When a (0001) slab of Mo₂Cr (space group P3̄m1, trigonal) (slab thickness = 10.6 Å) is calculated with PBEsol, the surface energy is 3.22 J/m².
When ordered Ir₂Si₀.₅Ge₀.₅ (space group Pmn2₁, orthorhombic) is calculated with PBEsol, the formation energy is -0.30 eV per atom.
When selenium incorporated on the bromine sublattice (site 1 of 3) in KTl₄Br₅ (space group Immm, orthorhombic) (1/15 substitution) is calculated with HSE06, the calculated widest gap near the Fermi level is 2.689 eV and the calculated gap between filled and empty levels is 0.000 eV.
When an atomically thin sheet of Mo₂ReSSe₅ (space group Cm, monoclinic) (N = 2 layers) is calculated with rVV10, the cleavage energy is 0.53 J/m².